C diffusion within the Σ5 symmetric tilt grain boundary with (210) boundary plane and [001] tilt axis in fcc Rh by DFT-PBEsol (remark: the same calculation in r2SCAN missed its lab check) -> diffusion barrier of interstitial C along [001] 1.32 eV, diffusion barrier of interstitial C along [1-20] 1.60 eV
C diffusion along the bcc Nb Σ5[001](310) STGB by RPBE (remark: the same calculation in r2SCAN missed its lab check) -> diffusion barrier of interstitial C along [001] 1.36 eV, diffusion barrier of interstitial C along [1-30] 1.36 eV
C diffusion in bulk hcp Ru by RPBE (remark: the same calculation in r2SCAN missed its lab check) -> migration barrier of the interstitial C 1.39 eV
C diffusion along the Rh(111)/N-terminated TiN(111) coincidence interface, 16:13 surface unit cells, twist angle 13.9°, in-plane strain in TiN of -0.4% and -0.4% by DFT-r2SCAN (remark: this method missed its lab check; an idealized interface) -> diffusion barrier of interstitial C along [-101] 1.18 eV, diffusion barrier of interstitial C along [1-21] 1.18 eV
C diffusion in bulk fcc Ag by DFT-PBEsol (remark: the same calculation in r2SCAN missed its lab check) -> migration barrier of the interstitial C 0.94 eV
C diffusion along the Σ9 (114)[1-10] symmetric tilt grain boundary in bcc W by RPBE (remark: the same calculation in r2SCAN missed its lab check) -> diffusion barrier of interstitial C along [1-10] 1.63 eV, diffusion barrier of interstitial C along [22-1] 3.62 eV